Computed values

DFT-r2SCAN run on La5Sn3I (lanthanum tin iodide) in #193 finished: magnetisation = 0.078 T, spin polarisation at Fermi level = 91 %
DFT-r2SCAN run on VMnAs2 (vanadium manganese arsenide) in #26 finished: largest spin moment within a sphere = 3.53 μB, best other order less best altermagnet = -55 meV per magnetic atom
GW (G0W0@r2SCAN) run on Ag3Cu3P2S8 in #1 finished: quasiparticle weight at valence top = 0.73, quasiparticle weight at conduction bottom = 0.78
r2SCAN+rVV10 run on TlSnS3 (thallium tin sulfide) in #2 finished: electron density of states mass = 0.96 m_e, effective density of conduction states at 300 K = 2.4e+19 per cm³, distance to the next conduction band = 0.80 eV, hole mass = 1.4 m_e, hole density of states mass = 2.6 m_e, effective density of valence states at 300 K = 1.1e+20 per cm³